DFT results

Crystal, System, Functional, Remark, Outward normal displacement Δz of HfCl4 at 514.3 fs [Å], Outward normal displacement Δz of HfCl4 at 625.3 fs [Å], Outward normal displacement Δz of HfCl4 at 737.8 fs [Å]
"surface of amorphous HfO2, initially bare, with 7.5 HCl per nm² added", "recoil ejection of HfCl4 from the surface, 4.046 eV outward recoil normal to the surface applied to all of HfCl4 including shared ligands, one trajectory, 2 Hf-Cl and 2 Cl-Hf bonds to the surface, Hf 2.09 Å below the highest atom, A = 1.19 nm², T = 0 K", r²SCAN molecular dynamics, "may be off, as the trajectory didn't conserve energy well; a learned potential made the glass", 3.50, 4.00, 4.51